Computed values

Co segregated to the coincidence interface between Ru(0001) and Ta-terminated TaN(0001) in the WC structure, area per solute 1.01 nm², supercell with 16:13 surface cells, rotation angle 13.9°, in-plane strains in TaN of 2.2% and 2.2%; DFT (PBEsol) (remark: not checked against measurements; an idealized interface, with no sites tried inside the TaN); E_seg at the most favorable segregation site, relative to a substitutional site in bulk Ru (negative if bound) -0.56 eV
Nb solute at the (10-12)[1-210] symmetrical tilt grain boundary in hcp Ru, solute coverage of one atom per 0.69 nm²; DFT (PBEsol) (remark: the same calculation in r2SCAN missed its lab check); E_seg at the most favorable segregation site, relative to a substitutional site in bulk Ru (negative if bound) -0.62 eV
Cl at the coincidence interface between Ru(0001) and β-Si3N4(0001), area per solute 1.58 nm², supercell with 25:3 surface cells, rotation angle 30°, in-plane strains in Si3N4 of 2.6% and 2.6%; RPBE (remark: not checked against measurements; an idealized interface, with no sites tried inside the Si3N4); E_seg at the most favorable segregation site, relative to a substitutional site in bulk Ru (negative if bound) -2.67 eV
fluorine at the coincidence-lattice interface of ruthenium (0001) with the titanium-terminated (111) face of TiN, area per solute 1.01 nm², supercell with 16:13 surface cells, rotation angle 13.9°, in-plane strains in TiN of 0.3% and 0.3%; r2SCAN meta-GGA (remark: not checked against measurements; an idealized interface, with no sites tried inside the TiN); E_seg at the most favorable segregation site, relative to a substitutional site in bulk Ru (negative if bound) -3.58 eV
Cu solute at the Ru(0001)∥bcc-Ta(110) CSL interface, substituting on the most open Ru site, one solute atom per 0.76 nm², matched at 6:5 surface cells, rotated by 19.5°, Ta strained by 0.2% and -1.8%; r2SCAN meta-GGA (remark: not checked against measurements; an idealized interface, with no sites tried inside the Ta); energy change on moving the solute from a substitutional site in bulk Ru to the segregation site -0.51 eV
Cu at the coincidence boundary between Ru (0001) and trigonal α-quartz SiO2 (0001) terminated by O, area per solute 0.82 nm², supercell with 13:4 surface cells, rotation angle 13.9°, in-plane strains in SiO2 of -0.9% and -0.9%; r2SCAN meta-GGA (remark: not checked against measurements; an idealized interface, with no sites tried inside the SiO2); E_seg at the most favorable segregation site, relative to a substitutional site in bulk Ru (negative if bound) -0.95 eV